Calculated properties

Ge4TeSe7 (space group P3m1)
functional: MACE-MPA-0 (machine-learned potential)
volume: 25 Å3/atom

ScPt2Zn3 (space group P6/mmm)
functional: HISS
C33: 296.6 GPa
C44: 44.63 GPa
VRH Poisson's ratio: 0.343
longitudinal wave speed cL in a polycrystal: 4.430 km/s
transverse sound velocity vt of the polycrystalline aggregate: 2.166 km/s
elastic-constant Debye temperature TD: 286.2 K

BaSr2NiO4 (space group C2/c)
functional: GAM
max. atomic spin moment ms: 1.261 Bohr magnetons

SrCaI4 (space group P2/m), -2% biaxial strain in the (100) plane
functional: HSE06+D3
remark: without LO-TO splitting
highest optical phonon frequency at Γ: 194 cm⁻¹

AuCu4In2Sn (space group Pmm2)
functional: DFT-PBEsol
remark: doubtful: the cell and its end members may not have kept one structure
mixing enthalpy with respect to Pmm2 AuCu4Sn3 and Pmm2 AuCu4In3: -5.916 meV per atom

ZrNbAs (space group I4/mmm), constrained to the ZrNbSb lattice
functional: DFT-HSE06
calculated band gap: 0.0 eV

Co4Ni (space group Immm), (100) plane strained biaxially by +1.2%
functional: DFT-HSE06
magnetization M: 1.8 μ_B/atom

Ta2MoCN2 (space group Ama2)
functional: r2SCAN+rVV10
volume: 11 Å3/atom